Calculated properties

Calculations on the Mo-terminated A15 Mo3Al(001) / 2.7 O atoms per nm² / AlMo2-terminated A15 Mo3Al(001) junction (written bottom/top, parallel close-packed rows) with r²SCAN (remark: an idealized interface) yield a Q_Bader/A of the O of -3.9 e/nm².